[r2SCAN+U] CrP3O9 (P21/c): average on-site force constant of Cr = 398 N/m, average on-site force constant of P = 1039 N/m, average on-site force constant of O = 408 N/m
[r²SCAN] RhSn2 (I4/mcm): average on-site force constant of Rh = 108 N/m, average on-site force constant of Sn = 107 N/m
[r²SCAN] YNbN2 (P63/mmc): average on-site force constant of Y = 266 N/m, average on-site force constant of Nb = 342 N/m, average on-site force constant of N = 228 N/m
[r2SCAN+U] Ba4YMn3O12 (R-3m): average on-site force constant of Ba = 72 N/m, average on-site force constant of Y = 217 N/m, average on-site force constant of Mn = 390 N/m, average on-site force constant of O = 164 N/m
[r2SCAN+U] Ba3CrHf2O9 (C2/m): average on-site force constant of Ba = 118 N/m, average on-site force constant of Cr = 325 N/m, average on-site force constant of Hf = 353 N/m, average on-site force constant of O = 168 N/m
[r2SCAN+U] SrCaCrF7 (Pnma): average on-site force constant of Sr = 129 N/m, average on-site force constant of Ca = 141 N/m, average on-site force constant of Cr = 477 N/m, average on-site force constant of F = 116 N/m
[r²SCAN] ordered Hg0.2Cd0.8O (C2/m): average on-site force constant of Hg = 111 N/m, average on-site force constant of Cd = 126 N/m, average on-site force constant of O = 93 N/m
[r²SCAN] SrAl2H2 (P-3m1): average on-site force constant of Sr = 54 N/m, average on-site force constant of Al = 140 N/m, average on-site force constant of H = 60 N/m
[r²SCAN] AgBO2 (Cc): average on-site force constant of Ag = 128 N/m, average on-site force constant of B = 626 N/m, average on-site force constant of O = 396 N/m
[r²SCAN] hexagonal ZrO (P-62m): average on-site force constant of Zr = 298 N/m, average on-site force constant of O = 189 N/m
[r2SCAN+rVV10] BaMg5Sb4 (P-3m1): average on-site force constant of Ba = 63 N/m, average on-site force constant of Mg = 61 N/m, average on-site force constant of Sb = 91 N/m
[r²SCAN] Ba2YAuO6 (Fm-3m): average on-site force constant of Ba = 88 N/m, average on-site force constant of Y = 260 N/m, average on-site force constant of Au = 762 N/m, average on-site force constant of O = 179 N/m
[r²SCAN] CdGeO3 ilmenite (R-3): average on-site force constant of Cd = 151 N/m, average on-site force constant of Ge = 403 N/m, average on-site force constant of O = 235 N/m
[r²SCAN] Ag2Al2TeS3 (C2): average on-site force constant of Ag = 41 N/m, average on-site force constant of Al = 182 N/m, average on-site force constant of Te = 135 N/m, average on-site force constant of S = 145 N/m
[r²SCAN] Bi2IrO6 (Pc): average on-site force constant of Bi = 171 N/m, average on-site force constant of Ir = 563 N/m, average on-site force constant of O = 170 N/m
[r²SCAN] La4Cu4O4SeS3 (P4mm): average on-site force constant of La = 188 N/m, average on-site force constant of Cu = 36 N/m, average on-site force constant of O = 147 N/m, average on-site force constant of Se = 98 N/m, average on-site force constant of S = 94 N/m
[r²SCAN] Sr2BiVO6 (Cmc21): average on-site force constant of Sr = 117 N/m, average on-site force constant of Bi = 241 N/m, average on-site force constant of V = 812 N/m, average on-site force constant of O = 196 N/m
[r²SCAN] Ni3RhAl4 (P4/mmm): average on-site force constant of Ni = 108 N/m, average on-site force constant of Rh = 214 N/m, average on-site force constant of Al = 154 N/m
[r²SCAN] HoAsSe (Pnma): average on-site force constant of Ho = 123 N/m, average on-site force constant of As = 100 N/m, average on-site force constant of Se = 119 N/m
[r²SCAN] Ca4SeS3 (P2/c): average on-site force constant of Ca = 86 N/m, average on-site force constant of Se = 97 N/m, average on-site force constant of S = 89 N/m
[r2SCAN+rVV10] B2H6 (P21/c): average on-site force constant of B = 502 N/m, average on-site force constant of H = 156 N/m
[r²SCAN] Ag2SiS3 (Cmc21): average on-site force constant of Ag = 43 N/m, average on-site force constant of Si = 275 N/m, average on-site force constant of S = 155 N/m
[r2SCAN+U] MgMn2WO6 (P21/c): average on-site force constant of Mg = 163 N/m, average on-site force constant of Mn = 121 N/m, average on-site force constant of W = 584 N/m, average on-site force constant of O = 211 N/m
[r²SCAN] CaCu6O8 (Fm-3m): average on-site force constant of Ca = 201 N/m, average on-site force constant of Cu = 262 N/m, average on-site force constant of O = 198 N/m